Calculated properties

FeNiB₂ (Pmn2₁) by r2SCAN → E_form -0.21 eV per atom
dhcp Al (P63/mmc), (0001) surface, 11.6 Å film by PBE → DOS near EF (about ±0.2 eV) 0.467 states/eV per atom
NaLiNb2O6 (R3), neutral Nb vacancy (3-fold site), 40-atom cell by PBE → maximum site-projected spin moment 0.560 Bohr magnetons
Ti4Si3Ge (Fmmm), neutral Ge vacancy, 32-atom cell, from the pure elements by PBEsol → formation energy E_f 2.06 eV
orthorhombic tridymite (SiO₂) (C222₁), (110) facet, 13.2 Å slab by PBEsol → conduction band minimum below the vacuum level 4.92 eV; vs experimental value: SiO2 (amorphous): electron affinity 0.9 eV (300 K, approximate)
Ti₄NbN₅(100) slab (I4/m), 6.8 Å slab by r2SCAN → DOS near EF (about ±0.2 eV) 0.458 states/eV per atom
cadmoselite (CdSe) by PBE0@PBE → calculated largest eigenvalue gap in the neighborhood of the Fermi level 2.311 eV, calculated highest occupied to lowest unoccupied eigenvalue gap 2.311 eV; vs experimental value: band gap 1.74 eV (hexagonal)
Zr₂Si(101) slab (I4/mcm), 8.2 Å slab by vdW-DF-cx → DOS near EF (about ±0.2 eV) 0.860 states/eV per atom
HfZrTiN₃ (Imm2), neutral N vacancy (site 3 of 3), 30-atom cell, μi = μi(pure element) by PBEsol → formation energy E_f 3.31 eV
HfO₂, (100) thin film, thickness t ≈ 7 Å by HSE06 → calculated lowest direct bandgap 5.327 eV
CdZn2O3 (Imm2) by revPBE (remark: doubtful: it includes the strain energy of another functional's geometry) → E_form -1.16 eV per atom
CaN2 (I4/mmm), (100) surface, 7.2 Å film by PBE → E_surf 0.52 J/m2